DFT results

monoclinic HfO2 (P21/c), tin at the hafnium position neighboring tin at the hafnium position, charge -1, spin 1/2, about C1 symmetry, nucleus: O with 2 Sn at 2.05 to 2.43 Å and 2 Hf at 2.16 to 2.22 Å, 2.43 Å from the atom with the most spin by DD-PBE0 on HSE06 geometries (remark: this charge is never the stable one) -> isotropic ¹⁷O hyperfine coupling a -78.9 MHz, axial ¹⁷O hyperfine coupling b (A∥ = a + 2b) -5.27 MHz, quadrupole coupling eQVzz/h of ¹⁷O -3.58 MHz, net spin on the atom (in its Voronoi cell) 0.053 electrons
ordered Hf0.5Zr0.5O2 (Pc), tungsten at the hafnium position, polar orthorhombic phase, Hf and Zr in alternate (001) planes, charge 0, spin 1, about C1 symmetry, nucleus: O with 1 W at 2.08 Å, 2 Zr at 2.14 to 2.26 Å and 1 Hf at 2.26 Å, 2.08 Å from the atom with the most spin by DD-PBE0 on HSE06 geometries -> isotropic ¹⁷O hyperfine coupling a 0.87 MHz, axial ¹⁷O hyperfine coupling b (A∥ = a + 2b) 2.58 MHz, quadrupole coupling eQVzz/h of ¹⁷O -2.63 MHz, net spin on the atom (in its Voronoi cell) 0.060 electrons
α-Al2O3 (R-3c), Ga on Al's site next to a vacancy of Al, charge 0, spin 3/2, about C1 symmetry, nucleus: O with 3 Al at 1.86 to 1.93 Å, 3.28 Å from the atom with the most spin by PBEsol on HSE06 geometries (remark: a state with opposed spins is lower; the ground state is unsure) -> isotropic ¹⁷O hyperfine coupling a -8.65 MHz, axial ¹⁷O hyperfine coupling b (A∥ = a + 2b) -30.2 MHz, quadrupole coupling eQVzz/h of ¹⁷O -8.70 MHz, net spin on the atom (in its Voronoi cell) 0.589 electrons
monoclinic ZrO2 (P21/c), Pt on Zr's site, charge -3, spin 1/2, about C1 symmetry, nucleus: O with 1 Pt at 2.03 Å and 3 Zr at 2.07 to 2.23 Å, 2.03 Å from the atom with the most spin by DD-PBE0 on HSE06 geometries (remark: this charge is never the stable one) -> isotropic ¹⁷O hyperfine coupling a -9.36 MHz, axial ¹⁷O hyperfine coupling b (A∥ = a + 2b) -2.24 MHz, quadrupole coupling eQVzz/h of ¹⁷O -3.00 MHz, net spin on the atom (in its Voronoi cell) 0.017 electrons